Computed values

* Cu2CdSiSe2Te2 (#1): HSE unit-cell parameter a 5.946 Å, lattice parameter b 5.965 Å, c 7.052 Å, ρ_calc 5.568 g/cm^3, mean NN distance 2.445 Å, avg. distance from Si to its 4 NNs 2.416 Å
* RuSn (#221), (110) slab, 9.0 Å film: optB88-vdW WF 4.86 eV
* Sc4Pd2Ag, (0001) film, about 15 Å thick (on the ordered crystal's own axes), with Lu for the outermost Sc: GGA-PBEsol density of states within about 0.2 eV of the Fermi energy 0.893 states/eV per atom
* Rh4Co6NiRu (#2): HSE density of states within about 0.4 eV of the Fermi energy 0.365 states/eV per atom, spin polarization near E_F -28.61 %, highest spin moment of any atom 2.350 μB
* Sr2PdCuAs4, (110) film, about 8 Å thick (on the ordered crystal's own axes), with Ni for the outermost Pd: r²SCAN density of states within about 0.2 eV of the Fermi energy 0.426 states/eV per atom
* Ca4Cu3Al (#25): HISS density of states within about 0.4 eV of the Fermi energy 0.515 states/eV per atom
* wurtz-stannite Li2CdGeO4, substitutional Zn on the Cd site, 1 in 4: optPBE-vdW calculated widest DOS gap near the Fermi level E_F 2.566 eV, calculated occupied-unoccupied gap 2.566 eV
* SrAgO2 (#12), (110) slab, 20.0 Å film: r²SCAN surface energy γ 1.43 J/m²
* PdAl4Si (#141), (110) slab, 10.5 Å film: GGA-PBEsol (remark: doubtful) density of states within about 0.2 eV of the Fermi energy 0.363 states/eV per atom
* Zr6Ru2PtSi6 (#71): r²SCAN avg. distance from Pt to its 4 NNs 2.416 Å
* AuGeAs2 (#122), neutral Ge vacancy, 32-atom cell: BLYP density of states within about 0.4 eV of the Fermi energy 0.490 states/eV per atom
* BaSr2Mg2In2 (#166), (11-20) slab, 10.4 Å film: r2SCAN+SOC (remark: doubtful: it includes the strain energy of another functional's geometry) surface energy γ 0.65 J/m²
* LaSc2Al3, (110) film, about 12 Å thick (on the ordered crystal's own axes), with In for the outermost Al: r²SCAN WF 3.54 eV
* Mg3Ag3Sn (#176), neutral Mg vacancy, 28-atom cell: r²SCAN mean outward relaxation of the nearest neighbours around the defect -0.055 Å, maximum host-atom displacement 0.237 Å
* Hf4TiC2N3 (#71): HSE density of states within about 0.4 eV of the Fermi energy 0.254 states/eV per atom
* CdGeO3 perovskite (Pnma), (001) surface, 10.5 Å film: GGA-PBEsol E_vac − E_CBM 5.63 eV
* Na2ZrCl6 (#148), sheet, 3 layers: HSEsol (remark: doubtful) electron band mass 2.36 m0
* TaVSi (P4/nmm): r2SCAN+SOC calculated bandgap energy 0.00 eV
* TlSe-type InGaTe2, substitutional Sb on the Ga site, 1 in 8: HSE12 calculated widest DOS gap near the Fermi level E_F 0.408 eV, calculated occupied-unoccupied gap 0.408 eV
* Ca5Pd4Ag (P4/mmm), (110) surface, 7.4 Å film: HSE12s (remark: doubtful: it includes the strain energy of another functional's geometry) surface energy γ 0.69 J/m²
* Sc3AsTe3 (P21/m), (010) surface, 3.9 Å film: MS-PBEl (remark: doubtful: it includes the strain energy of another functional's geometry) surface energy γ 0.55 J/m²
* Zr4SnC2Sb (#187): r2SCAN+SOC volume per atom 18.1 Å³/atom
* Hf2PtS6 (#164), substitutional As on the S site (site 3 of 3), 1 in 24: HSE06+D3(BJ) calculated occupied-unoccupied gap 0.000 eV
* double perovskite MgLa2RhO6: SOGGA calculated bandgap energy 0.00 eV